Calculated properties

DFT-HSE06 run on Al₃NP₂ in Imm2, no. 44, Pb atom occupying an Al lattice site (next to 2 N), substituted fraction x = 1/27 finished: substitutional energy = 3.0 eV
DFT-PBEsol run on CrRh3 in P-6m2, Ni substituting for Rh (next to 3 Cr and 9 Rh), 1 in 27 finished: substitutional energy = 0.4 eV
DFT-HSE06 run on YZnIn6 in P4/mmm, Sn substituting for In (site 1 of 2), 1 in 24 (remark: doubtful: it includes the strain energy of another functional's geometry) finished: substitutional energy = 0.0 eV
DFT-HSE06 run on GaAl₅As₅Sb in P3m1, no. 156, Te atom occupying a Sb lattice site, substituted fraction x = 1/4 (remark: doubtful: it includes the strain energy of another functional's geometry) finished: substitutional energy = 0.4 eV
r²SCAN+SOC run on Zr₂PS₂ in R3̄m, no. 166, Se atom occupying a S lattice site, substituted fraction x = 1/14 (remark: doubtful: it includes the strain energy of another functional's geometry) finished: substitutional energy = 0.3 eV
DFT-PBEsol run on InSb-IV in Cmcm, Cu substituting for In (site 2 of 2), 1 in 12 finished: substitutional energy = 0.9 eV
DFT-HSE06 run on RbAgHgSe₂ in C2/m, no. 12, Ni atom occupying an Ag lattice site, substituted fraction x = 1/6 (remark: doubtful: it includes the strain energy of another functional's geometry) finished: substitutional energy = -0.1 eV
optB88-vdW run on laitakarite (Bi₄Se₃) in R3̄m, no. 166, Lu atom occupying a Bi lattice site (3-fold site), substituted fraction x = 1/16 finished: substitutional energy = -0.7 eV
DFT (LDA) run on Cs2CaMnF6 in Fm-3m, Cl substituting for F, 1 in 18 (remark: doubtful: it includes the strain energy of another functional's geometry) finished: substitutional energy = 2.6 eV
DFT (LDA) run on Ag2ZnSnS4 in I-42m, Se substituting for Ag, 1 in 10 (remark: doubtful: it includes the strain energy of another functional's geometry) finished: substitutional energy = 2.0 eV
DFT-r2SCAN run on V2AlC MAX phase in P63/mmc, Mo substituting for Al, 1 in 8 finished: substitutional energy = 1.1 eV
SevenNet-l3i5 (machine-learned potential) run on L12 Mn₃Ge, Co atom occupying a Mn lattice site, substituted fraction x = 1/24 finished: substitutional energy = 0.1 eV
DFT (LDA) run on Mg₃Ir₂CuIn₃ in P6̄2m, no. 189, Li atom occupying a Mg lattice site, substituted fraction x = 1/9 (remark: doubtful: it includes the strain energy of another functional's geometry) finished: substitutional energy = 0.3 eV
PET-OMat-S (machine-learned potential) run on CaRuFeP₂ in I4̄m2, no. 119, As atom occupying a P lattice site, substituted fraction x = 1/10 finished: substitutional energy = 0.8 eV
mBEEF run on W₂TiMoSe₈ in Pmm2, no. 25, Bi atom occupying a Se lattice site (next to 1 Mo and 2 W), substituted fraction x = 1/16 (remark: doubtful: it includes the strain energy of another functional's geometry) finished: substitutional energy = 2.2 eV
DFT-r2SCAN run on In₄NAs₃ in Amm2, no. 38, S atom occupying an As lattice site (site 1 of 2), substituted fraction x = 1/12 finished: substitutional energy = -1.1 eV
r²SCAN+rVV10 run on Hf₂Zr₃CrN₆ in P3̄m1, no. 164, vanadium atom occupying a Hf lattice site, substituted fraction x = 1/6 (remark: doubtful: it includes the strain energy of another functional's geometry) finished: substitutional energy = 1.2 eV
DFT-HSE06 run on TaTe₄ in C2/c, no. 15, As atom occupying a Ta lattice site, substituted fraction x = 1/6 (remark: doubtful: it includes the strain energy of another functional's geometry) finished: substitutional energy = 2.6 eV
DFT-r2SCAN run on In2Ga2BAs5 in Cm, Te substituting for As (site 2 of 5), 1 in 15 finished: substitutional energy = 1.0 eV
r²SCAN+rVV10 run on AuTlS2 in P4/mbm, Ag substituting for Au, 1 in 8 finished: substitutional energy = 0.5 eV
MACE-MPA-0+D3(BJ) (machine-learned potential) run on AgIBr2 in C2/m, Zn substituting for Ag, 1 in 8 finished: substitutional energy = -0.9 eV
vdW-DF run on Hf₃S₂SeTe₃ in Cm, no. 8, Bi atom occupying a Hf lattice site (next to 2 S, 1 Se and 3 Te), substituted fraction x = 1/9 (remark: doubtful: it includes the strain energy of another functional's geometry) finished: substitutional energy = 3.2 eV
DFT-r2SCAN run on Bi₂O₂Te in I4/mmm, no. 139, S atom occupying a Te lattice site, substituted fraction x = 1/5 (remark: doubtful: it includes the strain energy of another functional's geometry) finished: substitutional energy = -0.3 eV
r²SCAN+rVV10 run on α-GeSe in Pnma, Mn substituting for Ge, 1 in 16 finished: substitutional energy = -0.7 eV